| crystal | symmetry | system | functional | result |
|---|---|---|---|---|
| Ir | Fm-3m, #225 | substitutional Y on the Ir site at the 1/2⟨110⟩ 60° dislocation, Burgers vector b = 1/2⟨110⟩, ξ = ⟨110⟩, glide on (111), linear defect density of 1 per 8.1 Å | DFT-PBEsol | distance of its best site from the core's centre 3.6 Å |
| AlAs | F-43m, #216 | Al vacancy at the As-core 30° Shockley partial, Burgers vector 1/6⟨112⟩, line along ⟨110⟩, glide plane (111), core structure: glide set, with its core atoms paired along the line, one defect per 16.1 Å of line | DFT (r2SCAN) | distance of its best site from the core's centre (charge -2) 2.3 Å; excess Voronoi volume of its best site in the clean core (charge -2) 7.2 % |